Computed values

1. FeSn2O2Cl2 (C2/m): r2SCAN+U+rVV10 electron effective mass 0.46 m0